We ran r²SCAN on the SrCaNI(11-20) surface (space group R-3m) (7.7 Å thick film) and found that its electron affinity χ is 1.86 eV.